With r²SCAN+rVV10, we obtain for an Al atom (bonded to O and 2 C, and to N of the surface) of intact adsorbed AlMe2(OiPr) on bare β-Si3N4(0001) (coverage 0.67 per nm²) (remark: the surface is metastable, as it has a lower form; at best metastable, as a reacted form is lower) an Al-O bond distance of 1.90 angstrom, a minimum Al–C bond length of 1.92 angstrom, a longest Al–C bond length of 2.25 angstrom, an adsorbate–surface Al–N bond length of 1.80 angstrom and a vertical distance above the highest heavy atom of the adsorbate-free surface of 1.5 angstrom.
With rev-vdW-DF2, we obtain for an ordered monolayer of the sulfonic acid C10H5F17O3S (R-SO3H → RSO3* + ½ H2, R = 1H,1H,2H,2H-perfluorodecyl) on clean copper (100) surface (Γ = 2.25 molecules nm⁻², 1/cell) (remark: this kind of calculation missed its lab check; such changes were mostly too negative) a ΔΦ of -1.05 eV.
Calculations on the W interstitial embedded within the layer of free-standing monolayer WSi2N4 with r²SCAN+rVV10 yield a most stable charge state for E_F at midgap of 0.00 e.
With LC-ωPBE-D3(BJ)/SMD//B3LYP-D4, we obtain for oxidation by aqueous ClO⁻ of the Ge–Ge bond in germanium modeled as a GeH2(OH)–GeH3 cluster (with 3 extra water molecules treated explicitly, 1 mol L⁻¹ etchant, oxidation via a multistep mechanism) (remark: this method missed its lab check; the change with temperature is unreliable; only the oxidant's O transfer was searched, and its Cl transfer may be much faster; ωB97M-V's barriers for Ge and SiGe are far above those from measured etch rates) a log10(k_Eyring/s⁻¹) per bond at 80 °C with 1 mol/L etchant of -7.0.